Calculated properties

Compound, Space group, Case, Functional, Remark, Result
"dangling bond on a Ga atom bonded to three N, with F added, near the interface of Si3N4 on GaN(1-100)", -, distance from interface 1 into the GaN: 0.6 Å, DFT-r2SCAN, "one site in one model; the site was built around H, so may be tight; a lower structure may be missing; the passivant also bonds to other atoms; not checked against measurements", "energy gain on capture of a free F atom (positive if bound) without change of the charge state 0 5.23 eV; energy gain on capture of a neutral F atom from vacuum (Fermi level at the centre of the GaN gap, positive if exothermic) 3.96 eV; binding energy relative to an isolated F atom with the Fermi level at the conduction band minimum of GaN (positive = bound) 5.15 eV"
RuSi, Pm-3m, "in shear on (123) along [-1-11], other stresses relaxed", DFT-r2SCAN, past the first instability in r2SCAN, Ru–Ru distance for the most elongated Ru–Ru neighbor pair under 17.5% shear strain 3.160 angstrom; Ru–Ru distance for the most elongated Ru–Ru neighbor pair under 21% shear strain 3.223 angstrom; Ru–Ru distance for the most elongated Ru–Ru neighbor pair under 24.5% shear strain 3.288 angstrom